Computed values

formula & symmetry & system & functional & remark & result & measured \\
\hline
MnGeTe4 & C2/m & - & r2SCAN+rVV10 & - & volume 26.6 Å³/atom & - \\
CH3SiNO & Pnma & +2% biaxial (001) strain at constant perpendicular cell length & rVV10 & - & energy relative to the unstrained cell 0.648 meV/atom; mean in-plane stress, positive in tension 0.414 GPa & - \\
CrFe2Pd & Fm-3m & - & LDA (VWN) & not the ground state; doubtful & magnetic moment 0.66 μB/atom & - \\
CoPd4In3 & P2/m & -0.8% equibiaxial strain in (001) & HSE12 & - & magnetic moment 0.00 μB/atom & - \\
Ta3Cu2 & I4/mmm & - & r²SCAN & - & lattice constant a 3.259 Å; lattice constant c 14.65 Å; density 14.29 g/cm³; mean distance to the nearest neighbour 2.677 Å & - \\
α-BeO & - & applied [11-20]–[1-100] shear of +3.6% & HSE06+BSE & - & binding energy of the lowest direct exciton 0.655 eV; energy of the lowest bright exciton 8.899 eV; refractive index at 589 nm with excitons 1.791 & unstrained BeO (hexagonal, P63mc): refractive index 1.72 (at 589 nm); unstrained BeO (wurtzite, P63mc): exciton binding energy 175 meV \\
Pd4Co4Si3Ge & Pm & - & GGA-PBEsol & - & volume 12.3 Å³/atom & - \\
MoNi4 & R-3m & - & GGA-PBEsol & - & formation energy 0.13 eV/atom & - \\
Y2Ga4AlBN8 & Amm2 & - & r2SCAN50 & - & onset of strong absorption (10 per μm) 5.821 eV; reflectance at 589 nm 13.37 %; refractive index at 589 nm 2.153; extinction coefficient at 589 nm 0.000; refractive index at 193 nm 2.690; extinction coefficient at 193 nm 0.248 & - \\
Rh3GaGe2 & P6/mmm & - & HSE & - & density of states within about 0.2 eV of the Fermi level 0.286 states/eV per atom & - \\
NdAlSi2 & P-3m1 & +1.6% equibiaxial strain in (0001) & GGA-PBEsol & - & magnetic moment 0.85 μB/atom & - \\
PbS2 & P4/nmm & on the lattice of NpS2 & GGA-PBEsol & - & density of states within about 0.2 eV of the Fermi level 0.543 states/eV per atom & - \\